We ran rev-vdW-DF2 on acetic acid adsorbed on bare cubic TaN(100), distorted (molecularly adsorbed at 0.65 per nm²) (remark: the thin slab distorts; the surface is metastable, as it has a lower form; at best metastable, as a reacted form is lower in r2SCAN+rVV10) and found that its d_min(O_ads-Ta_surf) is 2.09 Å.
When H2O adsorbed on the amorphous Ta2O5 surface carrying 4.7 OH per square nanometre (molecularly adsorbed at 0.79 per nm²) is calculated with r²SCAN+rVV10 (remark: one small patch, and a learned potential made the glass; the surface is metastable, as it has a lower form), the d_min(O_ads-Ta_surf) is 2.28 Å and the maximum change in O–H bond length upon adsorption is 0.012 Å.
We ran vdW-DF2 on adsorbed methanol on the bare (110) surface of tantalum (molecularly adsorbed at 0.81 per nm²) (remark: at best metastable, as a reacted form is lower in r2SCAN+rVV10) and found that its d_min(O_ads-Ta_surf) is 2.51 Å.